[HSE06] LaCeIr2Ga6 in Amm2 (remark: doubtful: it includes the strain energy of another functional's geometry): ΔH_mix relative to LaIrGa₃ (I4mm) and CeIrGa₃ (I4mm) = 5.521 meV per atom